Calculations on a Si atom (bonded to 3 O at 1.68 to 1.71 Å and 1 Hf at 2.86 Å; 1.3 Å from the defect's centre; 0.6 Å into the amorphous SiO2 from the interface) at an O vacancy (charge -1; spin moment 1 μB; 0.6 Å into the amorphous SiO2 from the interface) in a stack of monoclinic HfO2(001) on amorphous SiO2 with r2SCAN ΔSCF on HSE06 geometries (remark: atoms' shifts narrowly missed their lab check; one small model of the interface; the mean of any spin-split line; the frozen core made Si's shifts 12% too large in test molecules) yield a Si 2p core-level shift (CLS) referenced to the same atom in the defect-free cell of -1.84 eV. Calculations on a Si atom (bonded to 3 N at 1.64 to 1.85 Å and 1 O at 1.66 Å; 0.0 Å from the defect's centre; 3.6 Å into the amorphous Si2N2O from the interface) at a Si dangling bond (backed by two N and one O) (charge +1; 3.6 Å into the amorphous Si2N2O from the interface) in a stack of Si2N2O film on the Si(001) substrate with HSE06 ΔSCF (remark: atoms' shifts narrowly missed their lab check; one small model of the interface; the frozen core made Si's shifts 12% too large in test molecules; includes this model's interface dipole) yield a Si 2p core-level shift relative to the mean binding energy inside defect-free Si of 3.98 eV. Calculations on a Si atom (bonded to 1 N at 1.75 Å and 3 C at 1.85 to 1.96 Å; 3.0 Å from the defect's centre; 2.2 Å into the 4H-SiC from the interface) at interstitial H (charge +1; 4.8 Å into the 4H-SiC from the interface) in a stack of SiO2/4H-SiC(11-20) structure after nitridation with r2SCAN ΔSCF on HSE06 geometries (remark: atoms' shifts narrowly missed their lab check; one small model of the interface; the frozen core made Si's shifts 12% too large in test molecules) yield a ΔEB(Si 2p) relative to the mean EB inside the 4H-SiC without the defect of 1.52 eV. Calculations on a Si atom (bonded to 3 Si at 2.35 to 2.49 Å; 2.1 Å from the defect's centre; 7.5 Å into the Si0.75Ge0.25 from the other interface) at a Si vacancy (charge 0; 7.6 Å into the Si0.75Ge0.25 from the interface) in a stack of coherently strained Si0.75Ge0.25 on (001) silicon with HSE06 ΔSCF (remark: atoms' shifts narrowly missed their lab check; one small model of the interface; the frozen core made Si's shifts 12% too large in test molecules) yield an EB(Si 2p) − ⟨EB⟩(Si 2p inside defect-free Si0.75Ge0.25) of -0.03 eV. With PBEsol ΔSCF on HSE06 geometries, we obtain for a Si atom (bonded to 3 N at 1.76 to 1.83 Å and 1 Si at 2.58 Å; 1.3 Å from the defect's centre; 3.3 Å into the amorphous Si3N4 from the interface at the N face (000-1) of Al0.25Ga0.75N) at an N vacancy (charge +1; 4.0 Å into the amorphous Si3N4 from the interface at the N face (000-1) of Al0.25Ga0.75N) in a stack of Si3N4 on the polar faces of Al0.25Ga0.75N (remark: atoms' shifts narrowly missed their lab check; one small model of the interface; the frozen core made Si's shifts 12% too large in test molecules) a Si 2p core-level shift (CLS) referenced to the same atom in the defect-free cell of 0.53 eV, an initial-state contribution to the Si 2p core-level shift relative to the same atom without the defect of 1.02 eV and a final-state contribution to the Si 2p core-level shift relative to the same atom without the defect of -0.49 eV. Calculations on a Si atom (bonded to 3 Si at 2.34 to 2.40 Å; 3.5 Å from the defect's centre; 7.6 Å into the Si from the interface) at a Si vacancy (charge -1; spin moment 1 μB; 7.7 Å into the Si from the interface) in a stack of SiO2 on Si(001) under 1.5% biaxial compression with HSE06 ΔSCF (remark: atoms' shifts narrowly missed their lab check; one small model of the interface; the mean of any spin-split line; the frozen core made Si's shifts 12% too large in test molecules; not converged with the cell's size) yield a Si 2p core-level shift relative to the mean binding energy inside defect-free Si of -0.73 eV. Calculations on a Si atom (bonded to 1 F at 1.58 Å and 3 O at 1.60 to 1.61 Å; bonded to the added F; 5.9 Å into the amorphous SiO2 from the interface) at an O dangling bond (backed by one Si) with F in place of the O (charge 0; 5.8 Å into the amorphous SiO2 from the interface) in a stack of SiO2 on strained Si0.75Ge0.25(110) lattice-matched in plane to Si with r2SCAN ΔSCF on HSE06 geometries (remark: atoms' shifts narrowly missed their lab check; one small model of the interface; the frozen core made Si's shifts 12% too large in test molecules; includes this model's interface dipole) yield an EB(Si 2p) − ⟨EB⟩(Si 2p inside defect-free Si0.75Ge0.25) of 4.35 eV. With HSE06 ΔSCF, we obtain for a Si atom (bonded to 1 H at 1.45 Å and 3 O at 1.61 to 1.71 Å; bonded to the added H; 1.2 Å into the amorphous SiO2 from the SiO2/Hf0.5Zr0.5O2 interface nearest the channel's lower face) at interstitial H (charge -1; 2.2 Å into the amorphous SiO2 from the SiO2/Hf0.5Zr0.5O2 interface nearest the channel's lower face) in a stack of Hf0.5Zr0.5O2/SiO2 on Si(001) (remark: atoms' shifts narrowly missed their lab check; one small model of the interface; the frozen core made Si's shifts 12% too large in test molecules) a Si 2p core-level shift (CLS) referenced to the same atom in the defect-free cell of -1.16 eV. With PBEsol ΔSCF on r2SCAN geometries, we obtain for a scandium–silicon defect pair (Sc_Al–Si_Al) in AlN (charge -1, atom: Si with 3 N at 1.78 to 1.83 Å, 1 Al at 2.56 Å and 1 Sc at 2.59 Å, part of the defect) (remark: such values missed their lab check; the frozen core may make Si's shifts 10 to 20% too large) a Si 2p XPS chemical shift vs. Si on the Al site (q = +1) of -2.47 eV. Calculations on a vacancy–hydrogen defect pair (V_O–H_i) in zircon (ZrSiO4) (charge -1, atom: Si with 3 O at 1.68 to 1.70 Å, 1.4 Å from the defect) with r2SCAN ΔSCF (remark: such values missed their lab check; the frozen core may make Si's shifts 10 to 20% too large) yield a Si 2p binding energy shift with respect to the pristine bulk of -1.75 eV, an initial-state contribution to the Si 2p core-level shift relative to the perfect crystal of -0.93 eV and a final-state contribution to the Si 2p core-level shift relative to the perfect crystal of -0.82 eV. With HSE06 ΔSCF, we obtain for a Si atom (bonded to 1 O at 1.66 Å, 2 Si at 2.36 to 2.61 Å and 1 Ge at 2.40 Å; 1.4 Å from the defect's centre; 0.8 Å into the Si0.5Ge0.5 from the interface) at an O vacancy (charge 0; 0.4 Å into the Si0.5Ge0.5 from the interface) in a stack of SiO2 on strained Si0.5Ge0.5(001) lattice-matched in plane to Si (remark: atoms' shifts narrowly missed their lab check; one small model of the interface; the alloy is an ordered stand-in; the frozen core made Si's shifts 12% too large in test molecules) a Si 2p core-level shift (CLS) referenced to the same atom in the defect-free cell of -0.61 eV. Calculations on a Si atom (bonded to 1 P at 2.26 Å and 3 Si at 2.36 to 2.39 Å; bonded to the added P; 2.1 Å into the Si from the interface) at a Si dangling bond (backed by three Si, a centre of the Pb family) with P in place of the Si (charge 0; 0.9 Å into the Si from the interface) in a stack of Si4O5N2 on Si(001) with r2SCAN ΔSCF on HSE06 geometries (remark: atoms' shifts narrowly missed their lab check; one small model of the interface; the frozen core made Si's shifts 12% too large in test molecules) yield a Si 2p core-level shift relative to the mean binding energy inside defect-free Si of 0.40 eV. Calculations on a Si atom (bonded to 2 Ge at 2.39 Å and 1 Si at 2.48 Å; 2.0 Å from the defect's centre; 4.9 Å into the Si0.5Ge0.5 from the interface) at a Si vacancy (charge 0; 3.5 Å into the Si0.5Ge0.5 from the interface) in a stack of coherently strained Si0.5Ge0.5 on (001) silicon with HSE06 ΔSCF (remark: atoms' shifts narrowly missed their lab check; one small model of the interface; the frozen core made Si's shifts 12% too large in test molecules) yield a Si 2p core-level shift (CLS) referenced to the same atom in the defect-free cell of 0.14 eV. Calculations on a Si atom (bonded to 1 O at 1.62 Å and 3 N at 1.68 to 1.77 Å; bonded to the added O; 2.2 Å into the amorphous Si3N4 from the interface) at interstitial O (charge 0; 2.4 Å into the amorphous Si3N4 from the interface) in a stack of layer of SiO2 on top of Si3N4 with r2SCAN ΔSCF on HSE06 geometries (remark: atoms' shifts narrowly missed their lab check; one small model of the interface; atoms move off their sites; the frozen core made Si's shifts 12% too large in test molecules) yield a Si 2p core-level shift (CLS) referenced to the same atom in the defect-free cell of -0.41 eV. Calculations on a Si atom (bonded to 4 O at 1.60 to 1.63 Å; 3.9 Å from the defect's centre; 1.7 Å into the amorphous SiO2 from the SiO2/HfO2 interface nearest the channel's upper face) at interstitial O (charge 0; 1.1 Å into the amorphous SiO2 from the Si/SiO2 interface at the channel's upper face) in a stack of HfO2/SiO2 on a (001)-oriented silicon substrate with HSE06 ΔSCF (remark: atoms' shifts narrowly missed their lab check; one small model of the interface; atoms move off their sites; the frozen core made Si's shifts 12% too large in test molecules; includes this model's interface dipole) yield a Si 2p core-level shift relative to the mean binding energy inside defect-free Si of 3.34 eV. With r2SCAN ΔSCF, we obtain for Mg on B's site next to Si on B's site in BN in F-43m (charge 0, atom: Si with 4 N at 1.64 to 1.69 Å, part of the defect) (remark: such values missed their lab check; the frozen core may make Si's shifts 10 to 20% too large) a Si 2p XPS chemical shift vs. Si on the B site (q = +1) of -0.82 eV, an initial-state Si 2p binding-energy shift with respect to the Si_B defect with charge +1 of -0.83 eV and a core-hole screening contribution to the Si 2p binding-energy shift with respect to substitutional Si_B with charge +1 of 0.01 eV.